First-principles data

Within r2SCAN meta-GGA, xanthoconite silver thioarsenite is found to have an electrons per atom (filled shells, Ag 4d) of 9.8, a band centre from the valence band top (filled shells, Ag 4d) of -3.38 eV, an electrons per atom (filled shells, As 4s) of 1.8, a band centre from the valence band top (filled shells, As 4s) of -10.73 eV, an electrons per atom (filled shells, As 4p) of 2.8 and an electrons per atom (filled shells, S 3p) of 4.7.

W2MoS6 (P-6m2) was studied in r²SCAN+rVV10, where its theoretical least direct gap slope with log volume equals -1.00 eV and its hydrostatic bulk modulus equals 36.5 GPa.